{"formula": "CH2C(O)CHCHCHCH adsorbed on Ir(211)", "xc": "rev-vdW-DF2", "shortest bond from adsorbate C to surface Ir [Å]": 2.00, "shortest bond from adsorbate O to surface Ir [Å]": 2.08, "longest C-C bond length within the adsorbate [Å]": 1.48, "C-O bond length within the adsorbate [Å]": 1.30}
{"formula": "cyclic surface species cyclo[C(CCH)CCHCHCH] on the mixed aluminum/iridium-terminated IrAl(110) face", "xc": "rev-vdW-DF2", "shortest bond from adsorbate C to surface Ir [Å]": 2.07, "shortest bond from adsorbate C to surface Al [Å]": 2.21, "longest C-C bond length within the adsorbate [Å]": 1.52}